DFT results

crystal & space group & system & theory & result \\
\hline
HfMo₃N₄ & P2/m, monoclinic & +4.5% [001]/[010] shear strain & PBE & density of states within about 0.2 eV of the Fermi energy 0.442 states/eV per atom; strain-induced change in total energy 15.48 meV/atom; shear stress component 10.43 GPa \\
V₂SSe₂ & P3̄m1, trigonal & external pressure of 3 GPa & PBE+D3(BJ) & density of states within about 0.2 eV of the Fermi energy 0.727 states/eV per atom; largest atomic spin magnetic moment 0.000 Bohr magnetons \\